Computed values

With PBEsol, we obtain for the Sb_Ge defect (site 1 of 7) in Ge₇Si₃ (space group Cm) (1 out of 21) a unit cell dimension a of 6.920 angstrom, a unit-cell edge length b of 3.995 angstrom, a unit-cell edge length c of 16.39 angstrom, an average of the 4 shortest interatomic distances from the doping site of 2.628 angstrom and a volume change per atom of 1.869 %.
With r2SCAN, we obtain for Au₂InGa₂ (0001) (space group P6₃/mmc) (t_film = 6.4 Å) a surface energy of 0.73 J m-2.
Calculations on BaCuRuAs₂ (100) (space group I4̄m2) (t_film = 8.3 Å) with PBE yield a work function Φ of 3.53 eV.
With WC, we obtain for a sheet of As4Se3S3 (remark: doubtful) an ionization energy of 5.64 eV.